DFT results

- substrate-free SnO₂ film (tetragonal rutile, P42/mnm) with (110) orientation and 4 layers of cations, 2×1 supercell, 2 HF adsorbed on each surface per 43 Å² cell: r2SCAN on r2SCAN+rVV10 geometries (remark: not checked against measurements; sensitive to the arrangement of H) vacuum-level difference ΔE_vac between the two sides (absolute value) 0.00 eV
- amorphous InGaZnO4 with 6.9 OH per nm², band of the Ga-O stretch of OH bonded to Ga (the lower in wavenumber of 2 such; one mode per cell) at the reacting site after the step O-H* + O-AlMe2* → (O)2AlMe* + CH4 (earlier: AlMe3 monomer binds at O-H and loses Me as CH4), 1.2 nm² cell: rev-vdW-DF2 (remark: one small patch, and a learned potential made the glass; the product may have lower forms) bond length averaged over the stretching bonds 1.838 Å
- β-silicon nitride, (V_N–Hf_Si) defect complex, global-minimum configuration found for each charge state: DFT-r2SCAN (remark: not checked against measurements) min eig(Pij), elastic dipole tensor, q = +1, EF − E_VBM = 0 (positive for expansion) 2.3 eV, elastic dipole tensor, middle principal component, q = +1, EF at VBM, positive if the defect expands the lattice 9.2 eV, largest principal value of the elastic dipole tensor in charge state +1 with the Fermi level at the VBM (positive for lattice expansion) 13.7 eV
- (111) facet of BaF₂, reaction Ba* + F* + H(Me2amd)(g) → Ba(Me2amd)* + HF(g) (Me2amd = N,N'-dimethylacetamidinate) at a top Ba atom (originally bonded to 7 F), simulation cell with a 1.48 nm² cross-section parallel to the surface: r2SCAN+rVV10 (remark: not checked against measurements) ligand-uptake reaction energy 1.31 eV
- Si(OSiH₃)(OH)₂–OH + H2O (aqueous Si–O cleavage, SiO₂ cluster model), alternative associative route rather than the lowest found, in neat water with 3 additional explicit waters: PBE0-D3(BJ)/SMD//B3LYP-D4 (remark: this method missed its lab check) maximum Gibbs energy rise from the reactants or any minimum to a later transition state at 25 °C 79.2 kJ mol⁻¹
- OH/H-terminated Ge(100)-(2×1) (one of each per dimer, all OH on the same side of the dimer row), gain peak (mostly the umbrella of CH3 bonded to Si) in the infrared difference spectrum (after less before, reacting groups only, field normal to the surface, 20 cm-1 line width) of the step O-H* + SiMe3(NMe2) → O-SiMe3* + HNMe2, cell covering 1.3 square nanometres: r2SCAN+rVV10 (remark: not checked against measurements; the product may have lower forms) height-matched single-line IR intensity gained per simulation cell 18 km/mol
- the reaction MoO2Br2* → MoOBr2* + O* on Si-terminated Mo3Si(110) precovered with 7.4 Cl per nm², 1.35 nm² cell: optB88-vdW//rev-vdW-DF2 (remark: the same calculation in rev-vdW-DF2 missed its lab check on clean surfaces' barriers; the layer rearranges into a higher form than its reference, and a lower one may exist; the saddle has no imaginary mode on a rigid slab) activation barrier relative to the adsorbed reactant 0.86 eV
- Pca2_1 Hf₀.₅Zr₀.₅O₂ (011) slab in vacuum (8 cation layers), polar axis: c, cation order: alternating Hf/Zr planes, biaxial strain: -1.5%, adsorbates: none: r2SCAN+rVV10 (remark: not checked against measurements; includes the effect of the field from its faces' net charge; it may have no barrier to the lower form; only metastable) surface excess energy per unit area, averaged over both sides and referenced to the equally strained crystal 2.101 J/m², total energy referenced to the zero-strain bulk monoclinic phase (space group P21/c) 653.4 meV per cation, energy relative to the most stable structure found for this film 131 meV per cation
- amorphous oxide of Ga and Zn in the atomic ratio 2:1, O atom (bonded to 2 Ga and 1 Zn; 2.81 Å from the defect) at an O vacancy holding one H (charge -1; as H on metal; the missing O was bonded to 2 Ga and 1 Zn; nearest metals Ga at 1.8 Å, Ga at 1.9 Å, Ga at 3.1 Å, Ga at 3.1 Å and Zn at 3.3 Å): DFT-r2SCAN (remark: such values missed their lab check; a learned potential made the glass; metals trap two of the electrons) ¹⁷O C_Q 4.39 MHz, asymmetry parameter η of the electric field gradient tensor 0.64
- amorphous In-Ga-Zn oxide (In:Ga:Zn = 10:1:1), O atom (bonded to 3 In and 1 Zn; to 3 In without the defect; 3.63 Å from the defect) at interstitial H (charge -1; as a hydroxyl; nearest metals In at 2.5 Å, In at 2.7 Å, In at 2.8 Å, Ga at 2.8 Å and Ga at 2.9 Å): LAK on r2SCAN geometries (remark: such values missed their lab check; a learned potential made the glass; it may ionize in a larger cell; metals trap two of the electrons, and in HSE06 such forms are almost never as stable as charge +1) ¹⁷O C_Q 3.51 MHz
- hydrogen-passivated Si₀.₅Ge₀.₅(100)-2×1 surface with a single H bonded to every dimer atom, etch step (*GeH)(*Si)2Si(OH) + H2O(g) → (*GeH)(*Si)Si(OH)2 + *SiH (H2O breaking the Si-Si back bond), scission of the 2.36 Å bond at the Si center initially coordinated by one O (1.66 Å), two Si (2.35, 2.36 Å) and one Ge (2.47 Å), 1.22 nm² cell: HSE06-D3(BJ)//r2SCAN+rVV10 (remark: its k-points omit Γ, so the gap may be too wide; one random arrangement of the alloy) computed electronic band gap of the thin slab prior to the step, with surface states included 2.01 eV, highest occupied orbital energy of the initial slab on the absolute vacuum scale -5.20 eV, E_LUMO − E_vac of the slab before reaction -3.19 eV, computed transition-state bandgap of the thin slab with surface states 1.86 eV, computed electronic band gap of the product-adsorbed thin slab, with surface states included 2.14 eV
- O_i near the a-Al₂O₃/a-InGa₃Zn₂O₈ interface, 5.4 Å from interface 1 in a-Al₂O₃, coordinated by 1 Al and 1 O in the 0 charge state and by 3 Al in the -2 charge state: DFT-r2SCAN (remark: one site in one model; the same calculation in HSE06 missed its lab check) E(0/-2) − EV, with EV of amorphous InGa₃Zn₂O₈ 1.01 eV
- the reaction SiH3N(CH3)2* → N(CH3)2* + SiH3* on Si-terminated CoSi2(111) precovered with 3.6 CO per nm², 1.12 nm² cell: rev-vdW-DF2 (remark: a lower path may have been missed) N–Si distance in the transition state, breaking bond 1.99 Å, modulus of the imaginary harmonic frequency of the transition structure on a rigid slab 196 cm-1, net adsorbate charge at the transition state from Bader analysis -0.20 e, ZPVE correction to the forward barrier height -0.02 eV
- Q³ α-cristobalite SiO₂(101) surface (4.9 SiOH nm⁻²), band of the O-H stretch of weakly hydrogen-bonded OH bonded to Si (the lower in wavenumber of 2 such; one mode per cell) at the reacting site after the step Sn-O-H* + HfCl4 → Sn-O-HfCl3* + HCl (earlier: SnCl4 binds at O-H and loses Cl as HCl, then H2O replaces the grafted group's Cl with OH, releasing HCl (three times)), cell covering 1.6 square nanometres: rev-vdW-DF2 (remark: the product may have lower forms) bond length averaged over the stretching bonds 0.979 Å
- amorphous oxide with a metal composition of In:Ga:Zn = 2:3:1, O atom (bonded to 2 Ga and 1 Zn; to 1 In, 2 Ga and 1 Zn without the defect; 2.80 Å from the defect) at interstitial H (charge +1; as a hydroxyl; nearest metals Ga at 2.5 Å, Ga at 2.6 Å, Ga at 2.6 Å, Zn at 2.7 Å and In at 2.8 Å): DFT-r2SCAN (remark: not checked against measurements; a learned potential made the glass; without the cell's charged background, about 0.2 eV higher per unit of positive charge; with the core hole its sign may differ) O 1s binding energy shift in the initial-state approximation, relative to the O mean in the pristine film -0.33 eV, O 1s BE shift (initial state only, same atom, defective minus pristine) 0.30 eV
- wurtzite aluminum nitride, (O_N–Mg_Al) defect complex, charge +1, spin 1/2, about Cs symmetry, nucleus: Al with 4 N at 1.87 to 1.91 Å, 1.91 Å from the atom with the most spin: r2SCAN on HSE06 geometries (remark: the isotropic part lacks core polarization) isotropic hyperfine parameter a for ²⁷Al -21.1 MHz, b(²⁷Al) = (A∥ − A_iso)/2 1.01 MHz